Compound & Space group & Functional & Theoretical energy band gap [eV] \\
\hline
Cs3RbLi3Te3 & P4/nmm & HSE06 & 0.00 \\